Simulation summary

When Ru9Ir (space group P-6m2) is calculated with PET-OMat-S (machine-learned potential), the volume is 13.8 Å³/atom.

We ran LDA on HfTi2Zn3 (space group P4/mmm) and found that its volume is 15.1 Å³/atom.

We ran MACE-MPA-0 (machine-learned potential) on HfWN2 (space group P-6) and found that its volume is 11.5 Å³/atom.

We ran HSE06 on MgLi2SiSe4 (space group I-42m) and found that its volume is 23.4 Å³/atom.